Calculated properties

low-density non-crystalline InGaZnO4 (mass density 5.53 g/cm³), O atom (bonded to 1 In, 1 Ga and 2 Zn at 1.90 to 2.12 Å), pristine, quenched model 7
functional: LAK on r2SCAN geometries
remark: such values missed their lab check; a learned potential made the glass
quadrupole coupling C_Q of ¹⁷O: -1.49 MHz